1. YLuV2Se8 (I-4), +1.5% biaxial strain parallel to (001): GGA-PBEsol frequency of the lowest Γ-point optical mode (negative values denote imaginary frequencies) 28.82 cm-1
2. stannite CuZn2InS4 (I-42m), uniaxial [110] strain of +2.4%: PET-MAD-S 1.6 (machine-learned potential) frequency of the lowest Γ-point optical mode (negative values denote imaginary frequencies) 78.92 cm-1
3. Hf4InPC2 (P-6m2): GGA-PBEsol frequency of the lowest Γ-point optical mode (negative values denote imaginary frequencies) 66.71 cm-1
4. Ba3La (Cmmm): r²SCAN frequency of the lowest Γ-point optical mode (negative values denote imaginary frequencies) 21.40 cm-1